Crystal & Case & Method & Remark & Saddle-point energy relative to the isolated reactants [eV] & E_a from the adsorbed state [eV] \\
\hline
non-crystalline SiO2 with 4.1 surface OH groups per square nanometer & reaction [CH3O3S]* + Ru(tmm)(CO)3 → [CH3O3S]Ru(tmm)(CO)2* + CO (Ru(tmm)(CO)3 = tricarbonyl(trimethylenemethane)ruthenium) at a full inhibitor layer of methanesulfonic acid (bound by MeSO3H + OH* → CH3SO3* + H2O; 3.4 per nm²), less one molecule per cell,, 1.45 nm² supercell & ωB97M-V//r2SCAN+rVV10 & not checked against measurements; an unconfirmed saddle; one patch of a glass that a learned potential made; the slab has a lower form & 1.01 & 1.88 \\